Computed values

1. TlSe-type InGaTe$_{2}$ [I4/mcm], under uniaxial strain of +3% in the [100] direction: DFT-r2SCAN volume 31.4 Å³ per atom
2. cubic CuVO$_{3}$ [Im$\bar{3}$], ε$_{biax}$ = -1% in the (001) plane: DFT-r2SCAN volume 9.3 Å³ per atom
3. trigonal CdHg$_{5}$SSe$_{5}$ [P3m1]: Stillinger-Weber (force field) volume 27.6 Å³ per atom
4. orthorhombic Ti$_{4}$CN$_{3}$ [Cmmm], under uniaxial strain of -1.6% in the [010] direction: DFT-r2SCAN volume 9.6 Å³ per atom